Relaxed structures from a DFT study of Nb on Si's site at the Frank partial of interstitial type in Si (Fd-3m)

They can include metastable forms and reference structures, such as a clean host or a free molecule. Learned potentials proposed many of the starting structures, and made any amorphous part.

The defect in the dipole's cell (NbSi623, net moment 1 μB), relaxed in r2SCAN:
624
Lattice="20.0514 -20.3168 -0.0005 20.2121 20.3168 -0.0013 0 0 15.3992" pbc="T T T"
Si 25.357 -12.398 0.019
Si 18.656 -9.755 0.02
Si 14.127 -9.157 0.01
Si 20.905 -9.007 0.038
Si 14.14 -6.766 0.046
Si 30.05 6.508 0.025
Si 25.576 6.779 0.042
Si 18.799 9.023 0.037
Si 25.588 9.174 0.004
Si 21.048 9.773 0.018
Si 14.332 12.402 0.016
Si 25.374 -10.055 0.054
Si 27.658 -9.528 0.096
Si 27.656 -7.147 0.106
Si 20.933 -6.654 0.076
Si 29.92 -6.572 0.109
Si 23.214 -5.966 0.092
Si 16.376 -5.894 0.068
Si 29.946 -4.181 0.124
Si 23.265 -3.586 0.13
Si 16.389 -3.514 0.116
Si 25.56 -2.878 0.148
Si 11.8 -2.811 0.122
Si 18.669 -2.736 0.124
Si 21.052 2.75 0.123
Si 27.963 2.836 0.142
Si 23.335 3.528 0.113
Si 16.458 3.603 0.136
Si 23.34 5.909 0.065
Si 16.499 5.979 0.096
Si 9.778 6.557 0.128
Si 18.779 6.671 0.076
Si 12.043 7.139 0.114
Si 12.04 9.52 0.094
Si 14.323 10.057 0.054
Si 18.722 -0.364 0.187
Si 21.003 0.378 0.184
Si 14.169 2.893 0.164
Si 9.757 4.16 0.175
Si 25.556 -0.445 0.259
Si 27.867 0.248 0.322
Si 14.176 0.473 0.277
Si 11.913 -0.295 0.427
Nb 30.33 1.58 1.358
Si 8.289 -1.339 1.474
Si 6.001 -1.138 1.6
Si 32.983 1.289 1.609
Si 35.708 -1.85 1.744
Si 33.583 -0.964 1.651
Si 5.935 1.124 1.657
Si 3.822 1.953 1.741
Si 37.754 1.974 1.736
Si 22.069 18.35 1.734
Si 19.698 -19.145 1.754
Si 17.56 -16 1.842
Si 6.382 -4.77 1.842
Si 8.5 -3.634 1.842
Si 22.12 16.008 1.836
Si 19.921 19.162 1.753
Si 24.115 -16.066 1.871
Si 19.753 -15.204 1.858
Si 26.442 -13.257 1.943
Si 13.126 -13.113 1.89
Si 19.756 -12.871 1.901
Si 15.306 -12.187 1.9
Si 21.992 -12.142 1.92
Si 15.296 -9.841 1.933
Si 10.816 -9.57 1.899
Si 17.521 -9 1.95
Si 10.859 -7.19 1.892
Si 33.312 -4.729 1.892
Si 35.583 -4.176 1.864
Si 6.36 4.735 1.899
Si 33.468 4.911 1.862
Si 28.851 7.2 1.91
Si 22.199 9.031 1.945
Si 28.899 9.586 1.896
Si 24.428 9.886 1.925
Si 17.699 12.162 1.916
Si 24.431 12.244 1.887
Si 19.934 12.89 1.897
Si 26.615 13.22 1.869
Si 13.247 13.261 1.942
Si 19.923 15.223 1.853
Si 28.742 -10.446 2.024
Si 22.02 -9.804 1.96
Si 24.297 -9.175 1.981
Si 30.999 -7.499 2.024
Si 24.327 -6.806 2.013
Si 17.532 -6.642 1.989
Si 26.612 -6.184 2.033
Si 12.982 -6.027 1.974
Si 19.794 -5.873 2.004
Si 12.97 -3.591 2.037
Si 19.827 -3.511 2.043
Si 15.232 -2.734 2.048
Si 24.488 2.748 2.047
Si 19.895 3.53 2.043
Si 26.751 3.605 2.038
Si 31.469 3.707 1.953
Si 19.923 5.894 2.003
Si 26.729 6.043 1.972
Si 13.11 6.205 2.042
Si 22.186 6.669 1.986
Si 15.391 6.826 2.017
Si 8.694 7.491 2.038
Si 15.411 9.19 1.981
Si 17.684 9.824 1.958
Si 10.956 10.438 2.021
Si 26.674 -3.763 2.062
Si 28.972 -3.126 2.079
Si 22.118 -2.784 2.057
Si 22.154 -0.409 2.113
Si 17.578 0.423 2.119
Si 17.604 2.799 2.063
Si 10.793 3.154 2.135
Si 13.073 3.798 2.08
Si 15.309 -0.339 2.174
Si 24.429 0.353 2.167
Si 28.961 -0.655 2.317
Si 10.872 0.716 2.428
Si 8.815 -0.068 3.336
Si 31.022 0.289 3.367
Si 34.456 1.918 3.419
Si 5.021 -1.929 3.547
Si 32.492 -1.567 3.609
Si 2.865 -1.16 3.649
Si 36.797 -1.118 3.649
Si 36.657 1.194 3.609
Si 7.137 1.593 3.577
Si 20.726 -18.344 3.679
Si 2.816 1.153 3.664
Si 18.886 18.369 3.67
Si 20.829 -16.003 3.778
Si 23.046 -15.266 3.798
Si 16.488 -15.231 3.784
Si 23.079 -12.951 3.842
Si 16.44 -12.906 3.821
Si 18.651 -12.097 3.833
Si 11.96 -10.215 3.831
Si 9.708 -6.538 3.807
Si 5.176 -4.218 3.757
Si 9.725 -4.147 3.791
Si 32.244 -3.864 3.82
Si 7.443 3.877 3.82
Si 30.021 4.162 3.785
Si 34.546 4.204 3.791
Si 30.005 6.561 3.821
Si 32.133 7.74 3.815
Si 27.748 10.244 3.821
Si 21.048 12.114 3.824
Si 27.788 12.611 3.798
Si 23.262 12.919 3.808
Si 16.606 12.98 3.83
Si 23.219 15.242 3.766
Si 16.62 15.3 3.777
Si 18.84 16.024 3.77
Si 25.359 -12.395 3.868
Si 25.377 -10.05 3.903
Si 18.658 -9.754 3.871
Si 27.661 -9.521 3.944
Si 14.125 -9.153 3.861
Si 20.907 -9.006 3.888
Si 14.139 -6.763 3.897
Si 20.934 -6.654 3.925
Si 23.214 -5.967 3.941
Si 16.376 -5.892 3.918
Si 27.948 2.815 3.949
Si 23.337 5.912 3.915
Si 16.5 5.979 3.945
Si 18.779 6.671 3.925
Si 25.572 6.785 3.894
Si 18.8 9.023 3.885
Si 25.586 9.178 3.854
Si 12.04 9.521 3.943
Si 21.049 9.772 3.866
Si 14.323 10.055 3.903
Si 14.334 12.399 3.864
Si 27.659 -7.138 3.956
Si 29.92 -6.557 3.96
Si 29.94 -4.158 3.995
Si 23.264 -3.59 3.976
Si 16.389 -3.513 3.966
Si 25.557 -2.887 3.996
Si 11.799 -2.811 3.971
Si 18.67 -2.735 3.972
Si 18.723 -0.364 4.034
Si 21.004 0.379 4.028
Si 21.049 2.751 3.972
Si 14.169 2.893 4.014
Si 23.329 3.532 3.963
Si 16.458 3.603 3.985
Si 9.757 4.159 4.025
Si 9.778 6.556 3.978
Si 12.043 7.139 3.964
Si 25.584 -0.47 4.102
Si 14.175 0.472 4.127
Si 27.874 0.294 4.209
Si 11.911 -0.295 4.277
Si 8.288 -1.338 5.324
Si 6 -1.139 5.45
Si 31.423 1.402 5.433
Si 33.726 -1.088 5.517
Si 5.932 1.122 5.507
Si 33.708 1.179 5.457
Si 37.728 1.981 5.549
Si 19.678 -19.143 5.582
Si 35.83 -1.933 5.586
Si 3.82 1.953 5.59
Si 22.061 18.352 5.578
Si 19.909 19.162 5.592
Si 24.115 -16.066 5.72
Si 17.571 -15.997 5.7
Si 19.764 -15.206 5.712
Si 13.097 -13.188 5.732
Si 15.277 -12.217 5.747
Si 10.857 -7.185 5.745
Si 6.382 -4.769 5.692
Si 33.332 -4.729 5.741
Si 35.623 -4.235 5.716
Si 8.5 -3.633 5.693
Si 31.218 3.69 5.723
Si 6.36 4.735 5.748
Si 33.332 4.809 5.702
Si 28.896 9.595 5.747
Si 24.431 12.245 5.738
Si 19.935 12.888 5.744
Si 26.615 13.221 5.719
Si 19.923 15.221 5.697
Si 22.119 16.009 5.683
Si 26.442 -13.256 5.792
Si 19.759 -12.873 5.752
Si 21.992 -12.146 5.771
Si 15.283 -9.862 5.781
Si 22.016 -9.81 5.81
Si 10.813 -9.562 5.753
Si 24.291 -9.183 5.831
Si 17.511 -9.01 5.799
Si 17.528 -6.649 5.838
Si 12.981 -6.025 5.825
Si 26.735 6.043 5.819
Si 22.185 6.669 5.836
Si 28.853 7.214 5.754
Si 22.199 9.032 5.795
Si 15.412 9.189 5.83
Si 17.685 9.826 5.804
Si 24.428 9.887 5.776
Si 17.699 12.165 5.758
Si 13.252 13.261 5.787
Si 28.742 -10.443 5.873
Si 31.002 -7.494 5.872
Si 24.314 -6.82 5.864
Si 26.594 -6.204 5.885
Si 19.791 -5.877 5.853
Si 26.634 -3.797 5.918
Si 12.969 -3.59 5.887
Si 19.826 -3.513 5.891
Si 22.116 -2.785 5.903
Si 15.232 -2.733 5.898
Si 24.493 2.747 5.888
Si 17.604 2.798 5.912
Si 19.893 3.53 5.893
Si 26.758 3.604 5.869
Si 13.073 3.797 5.929
Si 19.922 5.894 5.853
Si 13.111 6.203 5.892
Si 15.392 6.825 5.867
Si 8.695 7.493 5.887
Si 10.957 10.442 5.87
Si 28.911 -3.156 5.958
Si 22.154 -0.408 5.953
Si 15.309 -0.339 6.023
Si 17.578 0.423 5.966
Si 24.43 0.35 5.995
Si 10.793 3.153 5.985
Si 28.842 -0.716 6.244
Si 10.868 0.716 6.279
Si 8.81 -0.067 7.189
Si 30.864 0.062 7.215
Si 5.018 -1.93 7.395
Si 32.545 -1.586 7.439
Si 7.127 1.593 7.431
Si 34.659 1.953 7.419
Si 20.709 -18.346 7.52
Si 2.861 -1.161 7.494
Si 36.828 -1.137 7.515
Si 2.803 1.153 7.508
Si 36.804 1.177 7.509
Si 18.913 18.358 7.53
Si 20.833 -16.006 7.631
Si 16.476 -15.219 7.624
Si 5.177 -4.221 7.609
Si 9.723 -4.145 7.643
Si 29.968 4.187 7.649
Si 34.522 4.242 7.619
Si 23.219 15.241 7.615
Si 16.64 15.276 7.643
Si 18.855 16.014 7.623
Si 23.049 -15.269 7.65
Si 23.079 -12.955 7.692
Si 16.439 -12.899 7.667
Si 25.358 -12.397 7.718
Si 18.651 -12.095 7.68
Si 11.961 -10.224 7.676
Si 18.655 -9.755 7.72
Si 14.122 -9.158 7.709
Si 20.903 -9.009 7.738
Si 14.138 -6.766 7.746
Si 9.707 -6.535 7.66
Si 32.252 -3.873 7.662
Si 7.441 3.875 7.67
Si 29.995 6.571 7.674
Si 25.575 6.783 7.742
Si 32.13 7.73 7.657
Si 18.801 9.024 7.733
Si 25.586 9.177 7.704
Si 21.051 9.772 7.717
Si 27.746 10.248 7.674
Si 21.049 12.113 7.674
Si 14.336 12.398 7.712
Si 27.786 12.614 7.651
Si 23.263 12.918 7.659
Si 16.614 12.962 7.686
Si 25.375 -10.054 7.753
Si 27.66 -9.526 7.795
Si 27.658 -7.144 7.806
Si 20.928 -6.658 7.775
Si 29.922 -6.564 7.812
Si 23.207 -5.972 7.791
Si 16.374 -5.895 7.766
Si 29.941 -4.168 7.848
Si 23.251 -3.595 7.827
Si 16.388 -3.515 7.815
Si 25.536 -2.889 7.849
Si 11.799 -2.81 7.823
Si 18.668 -2.736 7.82
Si 21.05 2.751 7.82
Si 27.91 2.824 7.811
Si 23.331 3.529 7.808
Si 16.459 3.603 7.836
Si 23.339 5.91 7.764
Si 16.501 5.978 7.795
Si 9.777 6.555 7.827
Si 18.781 6.671 7.775
Si 12.042 7.137 7.812
Si 12.04 9.518 7.79
Si 14.324 10.054 7.752
Si 18.722 -0.364 7.88
Si 21.001 0.378 7.872
Si 14.171 2.893 7.864
Si 9.755 4.158 7.874
Si 25.53 -0.466 7.958
Si 14.176 0.472 7.976
Si 11.912 -0.295 8.127
Si 27.789 0.3 8.084
Si 8.28 -1.339 9.175
Si 31.375 1.351 9.173
Si 5.991 -1.139 9.301
Si 33.662 1.154 9.31
Si 35.837 -1.942 9.443
Si 33.729 -1.109 9.373
Si 5.915 1.123 9.359
Si 3.797 1.949 9.445
Si 22.074 18.349 9.433
Si 19.726 -19.146 9.462
Si 17.564 -15.992 9.542
Si 6.381 -4.773 9.547
Si 8.497 -3.633 9.544
Si 37.794 1.984 9.452
Si 31.202 3.649 9.533
Si 33.314 4.79 9.548
Si 22.126 16.007 9.536
Si 19.928 19.159 9.452
Si 24.114 -16.071 9.572
Si 19.758 -15.204 9.558
Si 26.44 -13.259 9.642
Si 13.088 -13.202 9.576
Si 19.757 -12.873 9.601
Si 15.27 -12.225 9.594
Si 21.991 -12.147 9.62
Si 15.278 -9.869 9.63
Si 10.814 -9.569 9.6
Si 17.506 -9.015 9.648
Si 10.858 -7.191 9.593
Si 33.33 -4.735 9.59
Si 35.623 -4.243 9.565
Si 6.359 4.732 9.598
Si 28.845 7.216 9.608
Si 22.201 9.031 9.647
Si 28.893 9.593 9.601
Si 24.432 9.883 9.63
Si 17.705 12.155 9.615
Si 24.432 12.242 9.591
Si 19.938 12.884 9.596
Si 26.618 13.214 9.577
Si 13.253 13.255 9.636
Si 19.932 15.216 9.553
Si 28.741 -10.449 9.723
Si 22.013 -9.812 9.659
Si 24.287 -9.188 9.68
Si 31.004 -7.508 9.719
Si 24.309 -6.825 9.712
Si 17.523 -6.654 9.687
Si 26.588 -6.211 9.734
Si 12.981 -6.028 9.674
Si 19.785 -5.882 9.703
Si 12.97 -3.592 9.737
Si 19.817 -3.518 9.742
Si 15.233 -2.734 9.748
Si 24.481 2.744 9.743
Si 19.899 3.531 9.745
Si 26.741 3.601 9.729
Si 19.926 5.896 9.705
Si 26.73 6.04 9.673
Si 13.111 6.203 9.741
Si 22.191 6.668 9.688
Si 15.392 6.823 9.716
Si 8.693 7.489 9.737
Si 15.413 9.186 9.678
Si 17.687 9.819 9.657
Si 10.957 10.432 9.718
Si 26.625 -3.805 9.762
Si 28.903 -3.168 9.8
Si 22.104 -2.79 9.755
Si 22.128 -0.413 9.808
Si 17.581 0.423 9.816
Si 17.607 2.799 9.764
Si 10.792 3.153 9.834
Si 13.073 3.797 9.779
Si 15.311 -0.339 9.873
Si 24.391 0.346 9.853
Si 28.818 -0.73 10.069
Si 10.87 0.715 10.128
Si 8.811 -0.066 11.034
Si 30.846 0.071 11.014
Si 5.015 -1.927 11.251
Si 32.523 -1.586 11.285
Si 7.13 1.594 11.273
Si 34.61 1.937 11.277
Si 20.706 -18.348 11.411
Si 2.857 -1.16 11.357
Si 36.834 -1.139 11.367
Si 2.8 1.153 11.382
Si 36.768 1.175 11.361
Si 18.918 18.357 11.383
Si 20.827 -16.006 11.48
Si 23.045 -15.27 11.499
Si 16.471 -15.225 11.471
Si 23.076 -12.956 11.542
Si 16.434 -12.904 11.514
Si 18.646 -12.099 11.529
Si 11.962 -10.229 11.524
Si 9.709 -6.54 11.509
Si 5.174 -4.217 11.46
Si 9.725 -4.149 11.491
Si 32.247 -3.877 11.508
Si 7.441 3.876 11.52
Si 29.982 4.156 11.478
Si 34.518 4.231 11.46
Si 30.006 6.546 11.513
Si 32.131 7.724 11.504
Si 27.757 10.228 11.54
Si 21.048 12.113 11.527
Si 27.792 12.6 11.511
Si 23.261 12.92 11.511
Si 16.614 12.96 11.537
Si 23.218 15.242 11.47
Si 16.641 15.274 11.492
Si 18.855 16.014 11.472
Si 25.355 -12.4 11.568
Si 25.372 -10.058 11.603
Si 18.652 -9.759 11.569
Si 27.656 -9.531 11.644
Si 14.122 -9.16 11.558
Si 20.9 -9.013 11.587
Si 14.138 -6.768 11.596
Si 20.924 -6.662 11.624
Si 23.201 -5.978 11.641
Si 16.374 -5.896 11.617
Si 27.922 2.796 11.649
Si 23.345 5.91 11.62
Si 16.5 5.98 11.645
Si 18.779 6.672 11.626
Si 25.584 6.776 11.602
Si 18.799 9.025 11.588
Si 25.592 9.171 11.561
Si 12.04 9.517 11.642
Si 21.049 9.772 11.568
Si 14.324 10.049 11.6
Si 14.338 12.391 11.56
Si 27.653 -7.151 11.655
Si 29.92 -6.582 11.654
Si 29.938 -4.194 11.68
Si 23.243 -3.602 11.675
Si 16.388 -3.516 11.666
Si 25.527 -2.902 11.696
Si 11.8 -2.812 11.671
Si 18.668 -2.737 11.673
Si 18.72 -0.364 11.736
Si 20.997 0.378 11.732
Si 21.055 2.751 11.676
Si 14.17 2.893 11.713
Si 23.339 3.53 11.668
Si 16.459 3.603 11.685
Si 9.755 4.158 11.724
Si 9.777 6.554 11.677
Si 12.042 7.136 11.663
Si 25.511 -0.479 11.797
Si 14.177 0.473 11.826
Si 27.764 0.267 11.909
Si 11.913 -0.296 11.976
Si 8.288 -1.337 13.023
Si 31.322 1.303 13.017
Si 6 -1.138 13.15
Si 33.722 -1.108 13.215
Si 5.936 1.123 13.209
Si 33.617 1.157 13.186
Si 19.659 -19.144 13.333
Si 35.83 -1.937 13.288
Si 3.824 1.952 13.296
Si 37.702 1.975 13.338
Si 22.058 18.354 13.292
Si 19.905 19.162 13.316
Si 24.114 -16.066 13.422
Si 17.559 -15.999 13.389
Si 19.754 -15.21 13.407
Si 13.09 -13.207 13.422
Si 15.27 -12.227 13.443
Si 10.817 -9.574 13.45
Si 10.859 -7.194 13.443
Si 6.382 -4.768 13.394
Si 33.334 -4.745 13.428
Si 35.622 -4.239 13.41
Si 8.5 -3.632 13.392
Si 31.219 3.614 13.359
Si 6.359 4.734 13.448
Si 33.319 4.783 13.393
Si 24.431 12.244 13.439
Si 19.934 12.889 13.449
Si 26.614 13.222 13.422
Si 19.922 15.221 13.408
Si 22.117 16.011 13.389
Si 26.441 -13.257 13.492
Si 19.751 -12.878 13.45
Si 21.985 -12.153 13.47
Si 15.279 -9.869 13.479
Si 22.008 -9.818 13.509
Si 24.281 -9.196 13.53
Si 17.508 -9.015 13.498
Si 17.525 -6.653 13.538
Si 12.981 -6.029 13.524
Si 26.751 6.025 13.532
Si 22.187 6.668 13.537
Si 28.89 7.154 13.482
Si 22.199 9.031 13.497
Si 15.411 9.19 13.531
Si 28.913 9.555 13.468
Si 17.684 9.827 13.511
Si 24.428 9.886 13.477
Si 17.698 12.166 13.473
Si 13.254 13.249 13.48
Si 28.741 -10.447 13.573
Si 31.003 -7.504 13.57
Si 24.3 -6.836 13.562
Si 26.575 -6.229 13.584
Si 19.788 -5.88 13.554
Si 26.607 -3.832 13.607
Si 12.969 -3.592 13.586
Si 19.823 -3.516 13.594
Si 28.878 -3.225 13.621
Si 22.113 -2.787 13.608
Si 15.232 -2.734 13.598
Si 24.503 2.743 13.602
Si 17.604 2.799 13.613
Si 19.895 3.53 13.595
Si 26.783 3.585 13.575
Si 13.073 3.797 13.629
Si 19.923 5.894 13.554
Si 13.111 6.204 13.592
Si 15.391 6.826 13.567
Si 8.694 7.491 13.587
Si 10.957 10.435 13.569
Si 22.14 -0.411 13.664
Si 15.309 -0.339 13.724
Si 24.411 0.35 13.707
Si 17.578 0.423 13.669
Si 10.793 3.153 13.684
Si 28.818 -0.816 13.827
Si 10.873 0.716 13.977
Si 30.786 -0.038 14.841
Si 8.817 -0.068 14.885
Si 5.022 -1.928 15.097
Si 32.503 -1.619 15.104
Si 7.14 1.594 15.127
Si 20.723 -18.345 15.238
Si 2.865 -1.159 15.201
Si 36.788 -1.127 15.231
Si 2.814 1.153 15.217
Si 34.421 1.905 15.235
Si 18.881 18.367 15.246
Si 20.827 -16.004 15.329
Si 23.044 -15.267 15.349
Si 16.475 -15.232 15.317
Si 5.175 -4.217 15.308
Si 9.725 -4.148 15.34
Si 32.255 -3.898 15.344
Si 36.634 1.181 15.255
Si 34.525 4.213 15.299
Si 27.789 12.608 15.349
Si 23.218 15.242 15.317
Si 18.84 16.023 15.327
Si 23.077 -12.954 15.392
Si 16.433 -12.906 15.363
Si 18.646 -12.098 15.379
Si 11.964 -10.224 15.375
Si 9.709 -6.539 15.357
Si 7.443 3.878 15.369
Si 30.097 4.081 15.373
Si 32.15 7.728 15.359
Si 27.749 10.241 15.372
Si 21.047 12.114 15.376
Si 23.261 12.92 15.359
Si 16.605 12.98 15.396
Si 16.619 15.301 15.357
